First-principles data

Task: estimate the DFT (r2SCAN) result for a Ge atom occupying a Zn lattice site in zinc blende ZnSe (No. 216) (neutral charge state).
Answer: Ge–Se distance to the 4 nearest Se neighbors 2.68 angstrom and Ge–Se bond-stretching stiffness for each of the 4 Se atoms closest to Ge 3.5 eV/Å²